compound	symmetry	system	method	remark	result
ScHSSe	Cmc21, orthorhombic	+3% biaxial strain in the (010) plane	HSE06+D3(BJ)	-	electron effective mass 0.91 m_e
Ru5Ni3	Im-3m	-	AM05	-	density of states within about 0.2 eV of the Fermi level 1.380 states/eV per atom; spin polarisation near the Fermi level 12.07 %; largest spin moment on one atom 0.280 μB
SbSO	I4/mmm	-	HSE06	doubtful: it includes the strain energy of another functional's geometry	formation energy -0.59 eV/atom
intermetallic TiCoFe4	F-43m, cubic	-	vdW-DF2	doubtful	calculated band gap 0.00 eV
V6SnSi (vanadium tin silicide)	Pm-3, cubic	-	SevenNet-0 (machine-learned potential)	-	longitudinal speed of sound in a polycrystal 5.953 km/s; transverse speed of sound in a polycrystal 2.820 km/s; elastic Debye temperature 390.5 K
Zr2SnB	R-3m	-	MACE-MPA-0 (machine-learned potential)	-	volume 19.2 Å³/atom
Ag2BiGaSe4	C2/m	-	r²SCAN	-	formation energy -0.31 eV/atom
TaNb5C3Se6	Cm, monoclinic	-	optB86b-vdW	doubtful: it includes the strain energy of another functional's geometry	formation energy -0.86 eV/atom
intermetallic FeCoNi2	I4/mmm, tetragonal	-2.4% biaxial strain in the (001) plane	AM05	-	magnetic moment 1.38 μB/atom
MgAgInSe2S	P1	P1 order with 50% unlike pairs	GGA-PBEsol	-	formation energy -0.67 eV/atom
W2Mo2P5As3	Cm, monoclinic	at 6 GPa	optB88-vdW	-	density of states within about 0.4 eV of the Fermi level 0.211 states/eV per atom
Cu2HgSiSe4	I-42m, tetragonal	-	vdW-DF2	-	lowest optical phonon at the zone centre (negative if imaginary) 32.98 cm⁻¹
In2GaAs3 (indium gallium arsenide)	C2/m, monoclinic	-1% biaxial strain in the (001) plane	HSE06	-	density of states within about 0.4 eV of the Fermi level 0.253 states/eV per atom
MgV2S4	Fd-3m	-	mBEEF	doubtful: it includes the strain energy of another functional's geometry	formation energy -1.25 eV/atom
SrCaY4O8 (strontium calcium yttrium oxide)	Amm2, orthorhombic	+1.2% biaxial strain in the (001) plane	GGA-PBEsol	-	energy relative to the unstrained cell 2.696 meV/atom; mean in-plane stress, positive in tension 2.696 GPa
TaWCo9Cu	R3m	-	LDA	-	magnetic moment 0.67 μB/atom